r²SCAN+rVV10 with HSE06 band edges run on MoSi2(101) on InN(10-10) (remark: this method failed a lab check: a barrier's change between two metals on one substrate) finished: electron barrier = -0.647 eV, hole barrier = 1.33 eV